Simulation summary

compound  symmetry  system  functional  remark  result  expt.
PtPdGe2  Pmn21  (100) surface, 5.5 Å film  AM05  doubtful: it includes the strain energy of another functional's geometry  surface energy 1.4 J/m2  -
CrTiHf4C2N4  Amm2  -  PBE  doubtful: it includes the strain energy of another functional's geometry  E_mix (ref. Hf2TiCN2 and Hf2CrCN2, both I4mm) 4.061 meV atom⁻¹  -
low quartz (silicon(IV) oxide)  -  (0001) surface plane, 7.4-Å-thick slab  HSE06@PBE  -  ionization potential (IP) 9.8 eV  SiO2 (amorphous): ionisation energy = 9.4 eV
magnesium monosulfide (MgS)  P63mc  -  PBEsol  -  lattice constant a 4.008 Å; c lattice constant 12.96 Å; density 2.077 g/cm3; ⟨d_NN⟩ 2.445 Å; shortest interatomic contact 2.443 Å  MgS (cubic, Fm-3m): density = 2.68 g/cm³ (theoretical density)
B2 MgTl  Pm-3m  -  r2SCAN+D3(BJ)  -  N(E) within ~0.4 eV of E_F 0.337 states/eV per atom  -
InSc5N6  C2/m  -  PET-MAD-S 1.6 (machine-learned potential)  without LO-TO splitting  ω_max(Γ) 628 cm-1  -
Ge2N2O  Cmc21  -  r²SCAN  -  electron band mass 0.32 mₑ  -
AlAsO4  P3121  -  PBE  -  E_f -2.0 eV/atom  formation enthalpy = -1431.1 kJ/mol (298.15 K)